Simulation summary

Calculations on Fe2Mn in Immm with r2SCAN meta-GGA (remark: not the ground state; doubtful) yield a volume per atom of 13.0 Å³ per atom.
With DFT-LDA, we obtain for Cr₂MoSe₄Te₂ in P3m1, No. 156 (remark: not the ground state; doubtful) a volume per atom of 20.8 Å³ per atom.
With r²SCAN+D3(BJ), we obtain for CSe2 in P42/mnm a volume per atom of 30.7 Å³ per atom.
Calculations on C₅H₅FBrN in P2₁/m, No. 11 (at 6 gigapascals) with PET-OMat-S+D3(BJ) (machine-learned potential) yield a volume per atom of 9.3 Å³ per atom.
With HSE06+D3, we obtain for CTe₂ in P4₂/mnm, No. 136 (at 1 gigapascals) a volume per atom of 33.9 Å³ per atom.
With r2SCAN meta-GGA, we obtain for ZnCu₄In in F-43m, No. 216 a volume per atom of 13.7 Å³ per atom.
Calculations on C₄H₂₀Cl₆Ir₂O₆ in P-1, No. 2 (at 2 gigapascals) with rVV10 yield a volume per atom of 10.2 Å³ per atom.
Calculations on Rb₂MoOCl₅ in I4mm, No. 107 with DFT (PBEsol) yield a volume per atom of 26.6 Å³ per atom.
Calculations on Ba2SrI6 in P-62m with r²SCAN+D3(BJ) yield a volume per atom of 40.3 Å³ per atom.
Calculations on ZrIrAs in P4/nmm with r2SCAN meta-GGA yield a volume per atom of 20.1 Å³ per atom.
Calculations on TaPtSi in F-43m, No. 216 with vdW-DF-cx yield a volume per atom of 17.8 Å³ per atom.
Calculations on Hf4MoGa in P4/mcc with OFR2 yield a volume per atom of 19.5 Å³ per atom.